Task: estimate the r2SCAN result for the (111) surface of L12 Pt3In (Pm-3m) (6.9 Å film).
Answer: E_surf 1.44 J m-2

Task: estimate the PBEsol result for a (0 1 0)-oriented monoclinic VAgBaTe₃ surface (P2₁/m) (film thickness 8.5 Å).
Answer: E_surf 0.47 J m-2

Task: estimate the r2SCAN result for a (11-20)-oriented rhombohedral AgIr₃Sc₄ surface (R-3m) (film thickness 6.8 Å).
Answer: E_surf 1.63 J m-2

Task: estimate the LDA result for a (0 0 1)-oriented tetragonal Pd₄As surface (P-42₁c) (film thickness 11.3 Å) (remark: doubtful: it includes the strain energy of another functional's geometry).
Answer: E_surf 1.87 J m-2

Q: What does r2SCAN+SOC give for a (0 0 1)-oriented tetragonal TaBa₂S₂Se₂ surface (I4/mmm) (film thickness 16.1 Å) (remark: doubtful: it includes the strain energy of another functional's geometry)?
A: The E_surf is 0.28 J m-2.

Q: What does r2SCAN+SOC give for a (0 1 0)-oriented orthorhombic CdPb₄S₅ surface (Immm) (film thickness 11.7 Å) (remark: doubtful: it includes the strain energy of another functional's geometry)?
A: The E_surf is 0.15 J m-2.

Task: estimate the LDA result for a (0 1 0)-oriented monoclinic In₃NAsSb surface (Cm) (film thickness 8.2 Å) (remark: doubtful: it includes the strain energy of another functional's geometry).
Answer: E_surf 0.57 J m-2

Task: estimate the vdW-DF3-opt2 result for the (11-20) surface of NaYSSe (R3m) (6.0 Å film) (remark: doubtful: it includes the strain energy of another functional's geometry).
Answer: E_surf 1.00 J m-2